At the PBE+D3(BJ) level, AlB3N4 (space group Cm) shows an energy of mixing from BN and AlN in the P63mc structure of 281.5 meV/atom.